Computed values

formula	symmetry	case	method	remark	work function [eV]
HfNi₂Si₂	#139	(100) surface, film 3.7 angstroms in thickness	PW91	-	4.46
Zr2CN	R-3m	(11-20) surface, 6.5 Å film	DFT-PBEsol	-	3.29
Ni₃S₂ (trinickel disulphide)	-	(101̄1) slab, approx. thickness 12 Å, Mg instead of the outermost Ni	r2SCAN+rVV10	-	4.46
TaW	Cmmm	(100) surface, 9.6 Å film	DFT (LDA)	-	4.30
Ti₂AuCu	#99	(110) surface, film 6.8 angstroms in thickness	WC	-	4.20
HfNiSi2	Pmn21	(100) surface, 7.7 Å film	DFT-PBE	-	4.21
Ti₅NbN₆	#12	(100) surface, film 4.5 angstroms in thickness	DFT-PBEsol	-	3.34
CoFe	Imma	(001) surface, 12.1 Å film	DFT-PBE	-	4.87
CuS (copper(II) sulphide)	-	2D sheet	DFT-PBE	-	4.88
CoSi2	-	(110) film, about 9 Å thick, with V for the outermost Si	vdW-DF-C09	-	4.29
TaN (tantalum(III) nitride)	-	(112̄0) slab, ca. 7 Å thick	DFT-r2SCAN	-	4.57
W₂MoReSe₄S₄	-	2D sheet	DFT-PBE	-	3.81
MoVS₃Te	#6	2D sheet, 1 monolayer	PBE+D3(BJ)	doubtful	5.83
YTe₃ (yttrium tritelluride)	#63	2D sheet, 2L	rev-vdW-DF2	-	4.93
TaWTe₂S₂	-	2D sheet	DFT-r2SCAN	doubtful	5.14
Hf₂TiC₂O	#139	(110) surface, film 6.8 angstroms in thickness	WC	-	2.99
W4GaS8	F-43m	(001) surface, 4.9 Å film	DFT-PBE	-	4.37
Cu3Sn	P63/mmc	(0001) surface, 4.3 Å film	DFT-PBE	-	4.37
CoAg	R-3m	(11-20) surface, 8.0 Å film	DFT-PBEsol	-	4.25
HfTiN₂	#123	(110) surface, film 4.4 angstroms in thickness	DFT-PBE	-	2.74
MnBi (manganese bismuthide)	-	(101̄0) slab, approx. thickness 11 Å, As instead of the outermost Bi	DFT-r2SCAN	-	4.58
Nb₂CN	#44	(100) surface, film 7.5 angstroms in thickness	DFT-r2SCAN	-	4.01
AuZnGa	P-62m	(10-10) surface, 6.3 Å film	DFT-r2SCAN	-	4.45
Ta₂NiS₅ (tantalum nickel sulfide)	#63	2D sheet, 2L	DFT (LDA)	-	5.80